Computed values

Compound  Symmetry  System  Theory  Result
GaAlSb2  R3m  -  GGA-PBE  unit-cell edge length a 4.395 angstrom; length of lattice vector c 21.52 angstrom; mass density 4.709 g/cm^3; mean nearest-neighbor separation 2.690 angstrom; minimum atomic pair distance r_min 2.689 angstrom
Zr8CN7  P-1  S substituting for N (site 2 of 4), 1 in 14  GGA-PBE  unit-cell edge length a 3.291 angstrom; cell parameter along the b axis 5.701 angstrom; length of lattice vector c 10.92 angstrom; mean distance between the dopant and its 6 nearest neighbours 2.498 angstrom; change in average atomic volume 2.930 %
Cu2O  P4_2/nnm  Mg replacing Cu (Mg_Cu), -1.5% biaxial strain in the (001) plane, 1/16 doping  GGA-PBEsol  unit-cell edge length a 4.169 angstrom; length of lattice vector c 4.405 angstrom; mean distance between the dopant and its 2 nearest neighbours 1.915 angstrom; change in average atomic volume 2.057 %
TaVO5  P2_1/m  -  PBE+D3(BJ)  unit-cell edge length a 6.476 angstrom; cell parameter along the b axis 3.754 angstrom; length of lattice vector c 6.998 angstrom; mass density 6.089 g/cm^3; mean nearest-neighbor separation 1.794 angstrom; ∠(a, c) of the conventional cell 90.45 °
Al5PAs4  Cm  Zn substituting for Al (site 1 of 5), 1 in 15  GGA-PBE  unit-cell edge length a 6.955 angstrom; cell parameter along the b axis 4.018 angstrom; length of lattice vector c 16.59 angstrom; mean distance between the dopant and its 4 nearest neighbours 2.470 angstrom; change in average atomic volume -0.095 %
HfWO4  F222  -  GGA-PBE  unit-cell edge length a 5.701 angstrom; cell parameter along the b axis 5.703 angstrom; length of lattice vector c 9.436 angstrom; mass density 9.231 g/cm^3; mean nearest-neighbor separation 2.027 angstrom; average distance between Hf and its 6 nearest neighbours 2.100 angstrom
MgCuP  Pnma  Ni substituting for Cu, 1 in 8  r²SCAN  unit-cell edge length a 6.499 angstrom; cell parameter along the b axis 3.777 angstrom; length of lattice vector c 7.060 angstrom; mean distance between the dopant and its 4 nearest neighbours 2.378 angstrom; change in average atomic volume -1.278 %
Ti3CN2  C2/m  -  GGA-PBEsol  unit-cell edge length a 5.179 angstrom; cell parameter along the b axis 8.992 angstrom; length of lattice vector c 2.993 angstrom
GeSc2Te4  I-4m2  Al replacing Ge (Al_Ge), 1 in every 5 substituted  GGA-PBE  unit-cell edge length a 5.909 angstrom; length of lattice vector c 11.72 angstrom; mean distance between the dopant and its 6 nearest neighbours 2.896 angstrom; change in average atomic volume -0.463 %
PdZnP4  Pc  -  GGA-PBEsol  unit-cell edge length a 5.936 angstrom; cell parameter along the b axis 4.840 angstrom; length of lattice vector c 7.563 angstrom
HfTiS4  P-3m1  -  PBE+D3(BJ)  unit-cell edge length a 3.494 angstrom; length of lattice vector c 11.27 angstrom
TiO2 (anatase)  -  F replacing O (F_O), 1 in every 20 substituted  GGA-PBE  unit-cell edge length a 3.833 angstrom; length of lattice vector c 9.622 angstrom; mean distance between the dopant and its 3 nearest neighbours 2.139 angstrom; change in average atomic volume 0.672 %